First-principles data

With rMS-RPBEl, we obtain for Ru replacing Rh in TaMn₄Rh [F4̄3m, #216] (on 1 of 4 sublattice sites) (remark: doubtful: it includes the strain energy of another functional's geometry) an energy of substitution of 0.1 eV.

Calculations on I substituting for S (next to 2 Hg, 1 Mg and 1 Zn) in Mg2Hg2ZnS5 [Cm] (1 in 15) with vdW-DF3-opt1 (remark: doubtful: it includes the strain energy of another functional's geometry) yield an energy of substitution of 1.0 eV.

Calculations on Pb substituting for Ge in stannite Cu2CdGeSe4 [I-42m] (1 in 8) with PBEsol yield an energy of substitution of 0.6 eV.

With HSE06, we obtain for Mn substituting for Ti in ZrTiMoIr [F-43m] (1 in 8) an energy of substitution of 1.4 eV.